Simulation summary

OH-terminated amorphous SiO2 (4.1 OH nm⁻²), surface O atom (bonded to Si, and to Si of the adsorbate; 0.4 Å below the adsorbate-free surface's top heavy atom) beside the adsorbed product of the step O-Si(nPr)(OMe)2* + H2O → O-Si(nPr)(OH)(OMe)* + MeOH (earlier: Si(nPr)(OMe)3 binds at O-H and loses OMe as MeOH), coverage 0.69 per nm²; r2SCAN+rVV10 (remark: one small patch, and a learned potential made the glass; the surface is metastable, as it has a lower form; the product may have lower forms); bond length d(O-Si): 1.60 Å; O–Si bond length to the adsorbate: 1.65 Å